Within r2SCAN, the Os1 Pa1(210) surface (space group Pm3̄m) (remark: perhaps lowered by a distortion) is found to have a specific surface energy of 1.1 J/m^2.

The (0001) surface of Ni25Si9 (space group P-3) (no spin) was studied in r2SCAN, where its specific surface energy equals 2.2 J/m^2.

the Co6 Fe1(112̄) surface (space group C2/m) was studied in r2SCAN, where its specific surface energy equals 2.5 J/m^2.

the Ag1 Cu2 Y2(210) surface (space group P4/mbm) was studied in r²SCAN+rVV10, where its specific surface energy equals 1.4 J/m^2.